Computed values

crystal & space group & system & functional & remark & result & expt. \\
\hline
CaMgF$_4$ & Cmmm & +2.4% uniaxial strain parallel to [100] & PBE & - & energy relative to the unstrained structure 2.621 meV per atom; uniaxial stress σ (positive in tension) 2.955 GPa & - \\
chromium arsenide & P6$_3$/mmc & - & optB88-vdW & - & density of states within about 0.2 eV of the Fermi energy 0.618 states/eV per atom; Fermi-surface average of v$_F$ 3.991 10⁵ m/s; spin polarization P close to the Fermi level 23.66 %; highest spin magnetic moment among all atomic sites 2.516 Bohr magnetons & CrAs (MnP type, Pnma): ordered moment 1.7 μB (for Cr) \\
Cd$_6$S$_2$Se$_3$Te & P3m1 & - & PBEsol & - & volume 28.0 Å³ per atom & - \\
WO3 & Pm-3m & - & PBEsol & doubtful: it includes the strain energy of another functional's geometry & formation energy from the elements -2.16 eV atom⁻¹ & formation enthalpy -843 kJ/mol, or -2.18 eV/atom (ReO3 type) \\
MgCd$_3$Zn$_2$S$_6$ & P3m1 & +1.5% uniaxial strain parallel to [1-100] & PBE & - & energy relative to the unstrained structure 0.915 meV per atom; uniaxial stress σ (positive in tension) 0.896 GPa & - \\
iridium & - & - & PBE & - & density of states within about 0.2 eV of the Fermi energy 0.973 states/eV per atom; Fermi-surface average of v$_F$ 7.545 10⁵ m/s; Hill-averaged shear modulus G$_H$ 222.2 GPa; VRH Young's modulus 549.8 GPa; stiffness matrix element C11 586.0 GPa; stiffness matrix element C12 229.7 GPa & shear modulus 209 GPa (fcc), Young's modulus 517 GPa (polycrystal, annealed), C11 600 GPa (single crystal, 294 K), C12 242 GPa (single crystal, 300 K) \\
PbSiCO & P3m1 & - & rev-vdW-DF2 & - & formation energy from the elements -0.47 eV atom⁻¹ & - \\
orthorhombic Ga$_{4}$S$_{2}$SeTe & Fmm2, no. 42 & - & SevenNet-0 (machine-learned potential) & - & volume 25.5 Å³ per atom & - \\